Simulation summary

Q: What does BEEF-vdW give for Tl₃IBr₂ [No. 71] (remark: doubtful)?
A: The m_e* is 0.37 m0.

Task: estimate the MS1 result for Cd4Br5Cl3 [Pm].
Answer: m_e* 0.34 m0

Q: What does mBJ give for Ba₂AuP [No. 225]?
A: The m_e* is 0.21 m0.

Task: estimate the r²SCAN result for CaGe₄O₉ [No. 5].
Answer: m_e* 0.36 m0

Q: What does HSE06 give for Cs3SbTe3 [R3m]?
A: The m_e* is 0.49 m0.

Q: What does EV93 give for BaYBS₄ [No. 12]?
A: The m_e* is 0.75 m0.

Q: What does r²SCAN give for RbH2SI [Pmma]?
A: The m_e* is 0.43 m0.

Task: estimate the LDA result for NaRbSe [P4/nmm].
Answer: m_e* 0.23 m0

Q: What does LAK give for Na₂TlInBr₄ [No. 10] (remark: doubtful)?
A: The m_e* is 0.59 m0.

Task: estimate the r²SCAN result for Rb₃KNa₄S₄ [No. 107].
Answer: m_e* 0.31 m0

Task: estimate the SG4 result for HgTlBiSnBr₄ [No. 8] (remark: doubtful: it relaxed to a cell whose proportions differ from the given one's by over 8%).
Answer: m_e* 0.23 m0

Task: estimate the r²SCAN result for Al₂Ga₂SnAs₂Se [No. 5].
Answer: m_e* 0.10 m0

Task: estimate the HISS result for Sn₂Ge₂Te₃Se₅ [No. 1].
Answer: m_e* 0.19 m0

Task: estimate the PBEsol result for GaAl₄As₃P₂ [No. 160].
Answer: m_e* 0.32 m0

Q: What does r²SCAN give for KH3N3C3O3Cl [R3m] (remark: doubtful)?
A: The m_e* is 6.80 m0.

Task: estimate the TASK result for In5AlP6 [P3m1].
Answer: m_e* 0.16 m0